Simulation summary

We ran DFT-PBEsol on monolayer α-In₂Se₃-type Al₂SSe₂ whose planes run S, Al, Se, Al, Se from the bottom (AbBaC stacking (polar), lattice optimized for this stacking, energy zero at the polar form with the 4-fold metal below) (remark: not checked against measurements) and found that its energy relative to the polar form is -3.73 meV per 5-atom cell.

When an α-In₂Se₃-type monolayer of Ga₂SeTe₂ (Te-Ga-Se-Ga-Te from the bottom) (in a form that is polar, but stacked as AbBaC, on the polar form's lattice) is calculated with DFT (LDA) (remark: not checked against measurements; the gap closes away from the polar form, so it's sensitive to the k-mesh), the energy relative to the polar form is 26.21 meV per 5-atom cell.

We ran DFT (LDA) on monolayer In₂Se₂Te in the α-In₂Se₃ structure with atomic sequence Se–In–Se–In–Te from bottom to top (reference: polar form with bottom tetrahedral metal, AbCaB configuration with both cations octahedral and the middle anion centred, at its own equilibrium lattice constant) (remark: not checked against measurements; rough, as the gap is nearly or fully closed; the gap closes away from the polar form, so it's sensitive to the k-mesh) and found that its energy relative to the polar form is 24.07 meV per 5-atom cell.

When an α-In₂Se₃-type monolayer of Ga₂Se₂Te (Se-Ga-Te-Ga-Se from the bottom) (in a form with sixfold metals and the middle anion centred (AbCaB), on its own relaxed lattice) is calculated with r2SCAN+rVV10 (remark: not checked against measurements; rough, as the gap is nearly or fully closed; the gap closes away from the polar form, so it's sensitive to the k-mesh; the polar form is unstable), the energy relative to the polar form is 133.22 meV per 5-atom cell.

We ran DFT (r2SCAN) on an α-In₂Se₃-type GaInS₃ monolayer ordered S-Ga-S-In-S upward (polar form = fourfold metal below, reversed form = fourfold metal above, evaluated at the polar form's lattice) (remark: not checked against measurements) and found that its energy relative to the polar form is 566.00 meV per 5-atom cell and its step in the planar-averaged electrostatic potential, upper vacuum minus lower is 1.364 V.

When 2D α-In₂Se₃-like AlInSSe₂ with the bottom-to-top atomic sequence Se-Al-S-In-Se (reversed polarity, variable cell, referenced to the polar form with the fourfold metal below) is calculated with DFT (r2SCAN) (remark: not checked against measurements), the energy relative to the polar form is 345.91 meV per 5-atom cell.

When an α-In2Se3-type monolayer of Al2Se2Te (Se-Al-Te-Al-Se from the bottom) (in a form with sixfold metals and the middle anion off-centre, on its own relaxed lattice) is calculated with DFT (LDA) (remark: not checked against measurements; the gap closes away from the polar form, so it's sensitive to the k-mesh), the energy relative to the polar form is -123.21 meV per 5-atom cell.